Within r2SCAN and r2SCAN+rVV10, As₂Se₂S in R3m, #160 is found to have a maximum clamped-ion Pockels coefficient of 3.35 pm/V.
Within r2SCAN and r2SCAN+rVV10, Ag(C8H6ON4S)(PF6) in Cm is found to have a maximum clamped-ion Pockels coefficient of 12.4 pm/V.
Within r2SCAN meta-GGA, Rb2NaAl6F21 in C2 is found to have a maximum clamped-ion Pockels coefficient of 0.06 pm/V.
InSn(BF4)F2 in C2 was studied in r2SCAN and r2SCAN+rVV10, where its maximum clamped-ion Pockels coefficient equals 2.08 pm/V.
ordered BaSr₁.₅Ca₀.₅MgSi₂O₈ in Pm, #6 was studied in r2SCAN meta-GGA, where its maximum clamped-ion Pockels coefficient equals 0.05 pm/V.
ordered Ba₀.₂₅Ca₀.₇₅CO₃ in R32, #155 was studied in r2SCAN meta-GGA, where its maximum clamped-ion Pockels coefficient equals 0.79 pm/V.
Y₃Ge₆N₁₁ in P4bm, #100 was studied in r2SCAN meta-GGA, where its maximum clamped-ion Pockels coefficient equals 0.85 pm/V.
Within r2SCAN meta-GGA, Ag2HPO4 in P3112 is found to have a maximum clamped-ion Pockels coefficient of 0.44 pm/V.
V₂MoO₈ in Cm, #8 was studied in r2SCAN and r2SCAN+rVV10, where its maximum clamped-ion Pockels coefficient equals 1.55 pm/V.
LaY₃(BO₃)₄ in R32, #155 was studied in r2SCAN meta-GGA, where its maximum clamped-ion Pockels coefficient equals 0.90 pm/V.